Calculated properties

TiNi2 (Fd-3m)
functional: EAM (force field)
highest zone-centre vibration of the computed cell: 404.4 cm⁻¹

Ba2RuInO6 (Fm-3m)
functional: PBEsol
remark: not the ground state
largest spin moment on one atom: 1.616 μB